First-principles data

r2SCAN+D3(BJ) gives C4H6I2N2Zn (Cmcm) (at a pressure of 4 GPa) a longest distance from I to its first shell of neighbours of 2.494 Å and a change in volume of -19.96 %.